Calculated properties

1. LaAlSiH (P3m1): phonons alone in PBEsol, at 300 K electron mean free path λ (300 K) 5.4 nm
2. InNi₂Zr₂ (#127): PBEsol mean atomic volume 16.7 Å^3/atom
3. Ga₄Ni₄Nb (#194): r²SCAN E_f -0.41 eV per atom
4. BaAuSb (P-6m2): r²SCAN+rVV10 ρ 8.20 g/cc, energy relative to competing phases 19 meV per atom, cohesive energy 3.99 eV per atom, D(EF) 0.12 per eV per atom
5. Na₃₂O₁₅ (#229): r²SCAN ρ 2.38 g/cc, energy relative to competing phases 25 meV per atom, cohesive energy 2.91 eV per atom
6. AlNa₂BS₄ (#82): r²SCAN+rVV10 mean atomic volume 19.2 Å^3/atom
7. EuPbCl₄ (#123): r²SCAN+rVV10 (remark: the magnetic order is undecided) net magnetic moment μ 1.17 μB/atom
8. CuKP (#194): r²SCAN+rVV10 optical transmission window width above the lowest-energy plasmon 0.10 eV, width of the hyperbolic energy window 1.15 eV, C* value in CIELAB colour space 44, lightness in CIE L*a*b* colour space 66, CIELAB a* 42, color coordinate b* 14
9. PtRbCsP₂ (#63): r²SCAN+rVV10 mean atomic volume 30.0 Å^3/atom
10. TiAgOF₃ (#7): the Bethe-Salpeter equation (on r²SCAN's bands) lowest singlet exciton binding energy from the Bethe–Salpeter equation 0.978 eV, energy of the first bright exciton relative to the lowest singlet exciton 0.000 meV, total oscillator strength per unit volume of the lowest-energy bright exciton 0.26 per nm³, oscillator strength of the first bright exciton along its strongest polarization direction 0.8 per nm³, singlet–triplet exchange splitting of the lowest exciton 40.4 meV
11. TaNiTe₅ (#63): r²SCAN+rVV10 E_f -0.33 eV per atom
12. MoHgO₄ (#15): G0W0 from r²SCAN (with r²SCAN's spin-orbit coupling added) smallest direct bandgap in single-shot GW (G₀W₀) with spin–orbit effects 4.17 eV, calculated difference between the direct and fundamental band gaps (G0W0+SOC) 0.23 eV